Calculated properties

We ran DFT (PBEsol) on ZrTi2TaGe2 in P4mm and found that its resistivity times mean free path, ρλ (in the basal plane) is 11.09 10⁻¹⁶ Ω m², its resistivity times mean free path, ρλ (along c) is 23.43 10⁻¹⁶ Ω m² and its Poisson's ratio (Hill average) is 0.298. When Ti2InAl in P4/mmm is calculated with DFT (r2SCAN), the resistivity times mean free path, ρλ (in the basal plane) is 8.438 10⁻¹⁶ Ω m² and the resistivity times mean free path, ρλ (along c) is 41.98 10⁻¹⁶ Ω m². We ran DFT (PBEsol) on Sc2N in P63mc and found that its resistivity times mean free path, ρλ (in the basal plane) is 12.78 10⁻¹⁶ Ω m², its resistivity times mean free path, ρλ (along c) is 23.75 10⁻¹⁶ Ω m², its Poisson's ratio (Hill average) is 0.276, its longitudinal speed of sound in a polycrystal is 6.968 km/s, its transverse speed of sound in a polycrystal is 3.877 km/s and its elastic Debye temperature is 513.9 K. When ZrGa2Al in I-4m2 is calculated with DFT (r2SCAN), the resistivity times mean free path, ρλ (in the basal plane) is 15.08 10⁻¹⁶ Ω m² and the resistivity times mean free path, ρλ (along c) is 17.31 10⁻¹⁶ Ω m². When MgPdInSn in P3m1 is calculated with DFT (r2SCAN), the resistivity times mean free path, ρλ (in the basal plane) is 13.40 10⁻¹⁶ Ω m² and the resistivity times mean free path, ρλ (along c) is 18.53 10⁻¹⁶ Ω m². When SrW2Si2C in P4/mmm is calculated with DFT (PBEsol), the resistivity times mean free path, ρλ (in the basal plane) is 12.80 10⁻¹⁶ Ω m², the resistivity times mean free path, ρλ (along c) is 42.64 10⁻¹⁶ Ω m², the Poisson's ratio (Hill average) is 0.225, the longitudinal speed of sound in a polycrystal is 5.946 km/s, the transverse speed of sound in a polycrystal is 3.544 km/s and the elastic Debye temperature is 461.5 K. When Ba-I (under biaxial strain of -3% in the (001) plane) is calculated with DFT (PBEsol), the resistivity times mean free path, ρλ (in the basal plane) is 23.37 10⁻¹⁶ Ω m², the resistivity times mean free path, ρλ (along c) is 21.62 10⁻¹⁶ Ω m², the energy relative to the unstrained cell is 3.421 meV/atom and the mean in-plane stress, positive in tension is -0.308 GPa. We ran BEEF-vdW on AuNi2In in I-4m2 and found that its resistivity times mean free path, ρλ (in the basal plane) is 12.88 10⁻¹⁶ Ω m² and its resistivity times mean free path, ρλ (along c) is 7.307 10⁻¹⁶ Ω m². When Ag2LaAs2 in P-3m1 is calculated with DFT (PBEsol), the resistivity times mean free path, ρλ (in the basal plane) is 15.03 10⁻¹⁶ Ω m², the resistivity times mean free path, ρλ (along c) is 13.60 10⁻¹⁶ Ω m², the Poisson's ratio (Hill average) is 0.379, the longitudinal speed of sound in a polycrystal is 3.828 km/s, the transverse speed of sound in a polycrystal is 1.688 km/s and the elastic Debye temperature is 201.3 K. When Ti2NbZn in I4/mmm is calculated with DFT (r2SCAN), the resistivity times mean free path, ρλ (in the basal plane) is 9.872 10⁻¹⁶ Ω m² and the resistivity times mean free path, ρλ (along c) is 10.09 10⁻¹⁶ Ω m². When NbIrCo2 in P4/mmm is calculated with DFT (r2SCAN), the resistivity times mean free path, ρλ (in the basal plane) is 11.76 10⁻¹⁶ Ω m² and the resistivity times mean free path, ρλ (along c) is 9.642 10⁻¹⁶ Ω m². We ran SG4 on ZrPtSi2 in R-3m and found that its resistivity times mean free path, ρλ (in the basal plane) is 22.01 10⁻¹⁶ Ω m² and its resistivity times mean free path, ρλ (along c) is 19.29 10⁻¹⁶ Ω m². When bcc Ta (uniaxial strain ε = +2% along [001]) is calculated with AM05, the resistivity times mean free path, ρλ (in the basal plane) is 4.183 10⁻¹⁶ Ω m² and the resistivity times mean free path, ρλ (along c) is 4.457 10⁻¹⁶ Ω m². We ran DFT (PBEsol) on ZrTiCuIn in P4mm and found that its resistivity times mean free path, ρλ (in the basal plane) is 11.06 10⁻¹⁶ Ω m², its resistivity times mean free path, ρλ (along c) is 25.53 10⁻¹⁶ Ω m², its Poisson's ratio (Hill average) is 0.325, its longitudinal speed of sound in a polycrystal is 4.900 km/s, its transverse speed of sound in a polycrystal is 2.494 km/s and its elastic Debye temperature is 320.5 K. When TiAg2Sb in P4/mmm (on the lattice of TiCu2Sb) is calculated with DFT (PBEsol), the resistivity times mean free path, ρλ (in the basal plane) is 11.39 10⁻¹⁶ Ω m² and the resistivity times mean free path, ρλ (along c) is 20.44 10⁻¹⁶ Ω m². We ran DFT (PBEsol) on ScTaC2 in R-3m (keeping the YTaC2 lattice) and found that its resistivity times mean free path, ρλ (in the basal plane) is 23.91 10⁻¹⁶ Ω m² and its resistivity times mean free path, ρλ (along c) is 29.78 10⁻¹⁶ Ω m².